Zr5Mo (P4/mmm) by SOGGA => density of states within about 0.2 eV of the Fermi level 1.605 states/eV per atom
VIrGa, (10-10) film, about 12 Å thick (on the ordered crystal's own axes), with Al for the outermost Ga by PBEsol => density of states within about 0.2 eV of the Fermi level 0.800 states/eV per atom, spin polarisation near the Fermi level 2.27 %, largest spin moment on one atom 0.887 μB
ThCr2Si2-type SmCo2Si2 by PBEsol+SOC => density of states within about 0.2 eV of the Fermi level 1.944 states/eV per atom, largest spin moment on one atom 5.255 μB, largest orbital moment on one atom, in size 1.786 μB
V8W (I4/mmm), (101)-oriented surface, d_slab = 11.3 Å by HSEsol => density of states within about 0.2 eV of the Fermi level 0.859 states/eV per atom
Ta2NbW2Mo4 (C2/m), (100)-oriented surface, d_slab = 19.3 Å by vdW-DF-cx => density of states within about 0.2 eV of the Fermi level 0.632 states/eV per atom
CaCuO2 (Cmmm) by PBEsol => density of states within about 0.2 eV of the Fermi level 0.218 states/eV per atom
RhCoCu2Al6 (P3m1) by r2SCAN => density of states within about 0.2 eV of the Fermi level 0.299 states/eV per atom
Mg3Y2Co2 (Cmmm), (100) surface, 9.3 Å film by r2SCAN => density of states within about 0.2 eV of the Fermi level 0.771 states/eV per atom